Computed values

Crystal  System  Theory  Remark  ΔE between final and initial polarization states, E_final − E_initial, with dopants kept on their original sites [meV per formula unit]  ½ΔP on switching, c-axis component [μC/cm²]
wz-Al0.67Sc0.33N:Ca,Ti with 4.17% Ca and 4.17% Ti as percentages of all cation sites  fully relaxed, one Al28Sc16Ti2Ca2N48 SQS, uniform switching through the layered hexagonal (P6_3/mmc) structure  r²SCAN+rVV10  not checked against measurements  13.6  106.2
wz-AlN:Sr,Hf with 12.5% Sr and 12.5% Hf as percentages of all cation sites  fully relaxed, one Al36Sr6Hf6N48 SQS, uniform switching through the layered hexagonal (P6_3/mmc) structure  PBEsol  not checked against measurements  -13.6  117.2